First-principles data

We ran r2SCAN+rVV10 on the reaction Si-O + H2O → Si-OH + H-O of one molecule with one Si-O bond in glassy Hf2Si2O5N2 (at one 1.59 Å bond picked as typical, with the attacked Si bonded to 3 O and 1 N, and the leaving O to 2 Si at an angle of 171° to the bond) (remark: a learned potential made the glass; other bonds change too) and found that its zero-point vibrational energy correction for the pre-reactive complex with respect to the separated molecule and glass is 0.11 eV.